First-principles data

oxygen vacancy (V_O) close to the interface between amorphous SiO<sub>2</sub> and amorphous InGaZnO<sub>4</sub>, 3.3 Å from interface 1 on the amorphous InGaZnO<sub>4</sub> side
functional: r2SCAN meta-GGA
remark: one site in one model; one charge is only metastable; the glass itself may hold the carrier; includes a wider rearrangement of the stack; a lower structure may be missing; the same calculation in HSE06 missed its lab check
thermodynamic transition level ε(+2/0) relative to the valence band maximum of amorphous InGaZnO<sub>4</sub>: 1.96 eV